Calculated properties

B2GP-PLYP-D3(BJ)//ωB97X-D3(BJ) predicts that the dissociation of an isolated Si₂HCl₅ molecule into Si(SiCl₃)Cl₂ and H⁻ upon capture of a free electron (parent molecule: pentachlorodisilane) (remark: not checked against measurements) has a thermochemical threshold at 0 K of 3.13 eV.
B2GP-PLYP-D3(BJ)//ωB97X-D3(BJ) predicts that the gas-phase DEA channel CuF(NH₂) + e⁻ → CuF⁻ + NH₂ (remark: not checked against measurements; the double hybrid and the other functionals disagree) has a thermochemical threshold at 0 K of 0.58 eV.
B2GP-PLYP-D3(BJ)//ωB97X-D3(BJ) gives the gas-phase EI fragmentation pathway CoOCl₂ + e⁻ → CoOCl + Cl⁺ + 2e⁻ (remark: not checked against measurements; the double hybrid and the other functionals disagree) a thermochemical threshold at 0 K of 13.69 eV.
ωB97M-V//ωB97X-D3(BJ) predicts that the gas-phase dissociative ionization e⁻ + Mo(iPrCp)H2 → Mo(iPrCp)H⁺ + H + 2 e⁻ (remark: not checked against measurements; a ground state's spin is unsure) has a thermochemical threshold at 0 K of 8.90 eV.
ωB97M-V//ωB97X-D3(BJ) predicts that electron-induced dipolar dissociation (DD) of an isolated RuO molecule into Ru⁺ and O⁻ (remark: not checked against measurements; unsure, as CCSD(T) disagrees; includes a large, rough spin-orbit shift; an atom's spin-orbit lowering may be too small) has a thermochemical threshold at 0 K of 10.07 eV.
B2GP-PLYP-D3(BJ)//ωB97X-D3(BJ) predicts that the gas-phase dissociative ionization e⁻ + Zn(NMe2) → Zn + NMe2⁺ + 2 e⁻ (remark: not checked against measurements; a ground state's spin is unsure; the ion is taken intact, though it has a lower isomer) has a thermochemical threshold at 0 K of 9.24 eV.
CCSD(T)//ωB97X-D3(BJ) gives the gas-phase dissociative ionization e⁻ + AlH3(py) → AlH3 + pyridine⁺ + 2 e⁻ (py: pyridine) (remark: not checked against measurements) a thermochemical threshold at 0 K of 10.46 eV.
r²SCAN-D4//ωB97X-D3(BJ) gives the gas-phase dissociative electron attachment e⁻ + MgCl(NH2) → Mg(NH2) + Cl⁻ (remark: not checked against measurements) a thermochemical threshold at 0 K of 1.22 eV.
CCSD(T)//ωB97X-D3(BJ) predicts that the gas-phase dissociative electron attachment e⁻ + CoMe(CO) → Co(CO) + CH3⁻ (remark: not checked against measurements) has a thermochemical threshold at 0 K of 2.76 eV.
CCSD(T)//ωB97X-D3(BJ) gives the gas-phase dissociative ionization e⁻ + CoCl → Co⁺ + Cl + 2 e⁻ (remark: not checked against measurements; spin-contaminated) a thermochemical threshold at 0 K of 11.34 eV.
ωB97M-V//ωB97X-D3(BJ) predicts that the gas-phase dissociative electron attachment e⁻ + SiH2(NMe2) → SiH2 + NMe2⁻ (remark: not checked against measurements) has a thermochemical threshold at 0 K of 2.39 eV.
PBE0-D3(BJ)//ωB97X-D3(BJ) gives the gas-phase dissociative ionization e⁻ + WOCl4(SMe2) → WOCl4⁺ + Me2S + 2 e⁻ (remark: not checked against measurements) a thermochemical threshold at 0 K of 10.99 eV.
PBE0-D3(BJ)//ωB97X-D3(BJ) predicts that the gas-phase dissociative ionization e⁻ + SiMe3(vinyl) → SiMe2(vinyl)⁺ + CH3 + 2 e⁻ (remark: not checked against measurements) has a thermochemical threshold at 0 K of 9.88 eV.
CCSD(T)//ωB97X-D3(BJ) predicts that the gas-phase ion-pair formation e⁻ + AlH2(iBu) → AlH(iBu)⁺ + H⁻ + e⁻ (remark: not checked against measurements) has a thermochemical threshold at 0 K of 9.05 eV.
ωB97M-V//ωB97X-D3(BJ) predicts that the gas-phase ion-pair formation e⁻ + Hf(OiPr) → Hf⁺ + OiPr⁻ + e⁻ (remark: not checked against measurements; spin-contaminated; an atom's spin-orbit lowering may be too small) has a thermochemical threshold at 0 K of 9.98 eV.
r²SCAN-D4//ωB97X-D3(BJ) predicts that the gas-phase dissociative electron attachment e⁻ + Se(iPr)Cl → SeCl + iPr⁻ (remark: not checked against measurements) has a thermochemical threshold at 0 K of 2.74 eV.
r²SCAN-D4//ωB97X-D3(BJ) gives the gas-phase DEA channel SiH₂(NiPr₂) + e⁻ → SiH₂⁻ + NiPr₂ (remark: not checked against measurements) a thermochemical threshold at 0 K of 1.64 eV.
ωB97M-V//ωB97X-D3(BJ) predicts that the gas-phase dissociative electron attachment e⁻ + Si(tBu)Cl2 → Si(tBu)Cl⁻ + Cl (remark: not checked against measurements) has a thermochemical threshold at 0 K of 2.45 eV.
B2GP-PLYP-D3(BJ)//ωB97X-D3(BJ) predicts that the dipolar dissociation (DD) channel e⁻ + W(NH₂)₃ → [NH₂]⁻ + [W(NH₂)₂]⁺ + e⁻ (gas phase) (remark: not checked against measurements) has a thermochemical threshold at 0 K of 9.96 eV.
PBE0-D3(BJ)//ωB97X-D3(BJ) predicts that the gas-phase EI fragmentation pathway NbF₃ + e⁻ → NbF₂ + F⁺ + 2e⁻ (remark: not checked against measurements; a ground state's spin is unsure) has a thermochemical threshold at 0 K of 23.01 eV.
PBE0-D3(BJ)//ωB97X-D3(BJ) predicts that the gas-phase dissociative ionization e⁻ + SiMe2(NMe2)2 → SiMe2(NMe2)⁺ + NMe2 + 2 e⁻ (remark: not checked against measurements) has a thermochemical threshold at 0 K of 9.36 eV.
PBE0-D3(BJ)//ωB97X-D3(BJ) predicts that the gas-phase dissociative electron attachment e⁻ + SiH2(OMe2) → SiH2⁻ + Me2O (remark: not checked against measurements) has a thermochemical threshold at 0 K of -0.37 eV.
r²SCAN-D4//ωB97X-D3(BJ) predicts that the gas-phase DEA reaction CF₃CH₂CH₃ + e⁻ → CF₃CH₂CH₂⁻ + H (parent molecule: 1,1,1-trifluoropropane) (remark: not checked against measurements) has a thermochemical threshold at 0 K of 3.74 eV.
r²SCAN-D4//ωB97X-D3(BJ) predicts that the gas-phase EI fragmentation pathway Ti(O)H + e⁻ → TiO + H⁺ + 2e⁻ (remark: not checked against measurements) has a thermochemical threshold at 0 K of 15.98 eV.
ωB97M-V//ωB97X-D3(BJ) predicts that the gas-phase DEA reaction WS₃ + e⁻ → WS₂⁻ + S (remark: not checked against measurements) has a thermochemical threshold at 0 K of 2.01 eV.
CCSD(T)//ωB97X-D3(BJ) gives the gas-phase DEA reaction CH₂CHO + e⁻ → C₂H₃⁻ + O (parent molecule: vinoxy radical) (remark: not checked against measurements) a thermochemical threshold at 0 K of 4.70 eV.
ωB97M-V//ωB97X-D3(BJ) gives dissociative electron attachment to gas-phase Rh(OH) giving Rh⁻ + OH (remark: not checked against measurements; an atom's spin-orbit lowering may be too small) a thermochemical threshold at 0 K of 2.21 eV.
PBE0-D3(BJ)//ωB97X-D3(BJ) predicts that the gas-phase dissociative ionization e⁻ + dmamp → CH2NMe2⁺ + Me2CO + 2 e⁻ (parent molecule: 1-dimethylamino-2-methyl-2-propoxyl radical) (remark: not checked against measurements) has a thermochemical threshold at 0 K of 5.46 eV.
ωB97M-V//ωB97X-D3(BJ) gives the gas-phase electron-impact dissociative ionization Ir(CO)(NO) + e⁻ → NO⁺ + Ir(CO) + 2e⁻ (remark: not checked against measurements; unsure, as CCSD(T) disagrees) a thermochemical threshold at 0 K of 11.38 eV.
r²SCAN-D4//ωB97X-D3(BJ) gives the gas-phase dissociative ionization e⁻ + InMe3(thf) → InMe3 + THF⁺ + 2 e⁻ (thf: tetrahydrofuran) (remark: not checked against measurements) a thermochemical threshold at 0 K of 9.50 eV.
PBE0-D3(BJ)//ωB97X-D3(BJ) predicts that the gas-phase dissociative electron attachment e⁻ + GaMeF2 → GaMeF + F⁻ (remark: not checked against measurements) has a thermochemical threshold at 0 K of 2.10 eV.
B2GP-PLYP-D3(BJ)//ωB97X-D3(BJ) predicts that the gas-phase dissociative electron attachment e⁻ + RuMe4 → RuMe3⁻ + CH3 (remark: not checked against measurements) has a thermochemical threshold at 0 K of 1.81 eV.